First-principles data

compound & space group & case & theory & magnetic energy difference E$_{disordered}$ − E$_{ordered}$ [meV per spin] & local magnetic moment ratio m$_{disordered}$/m$_{ordered}$ [%] & change in pressure from ordered to disordered local moments [GPa] \\
\hline
monoclinic MnCu$_5$ & C2/m, no. 12 & transition: Curie & r²SCAN & 27 & 101 & 0.3 \\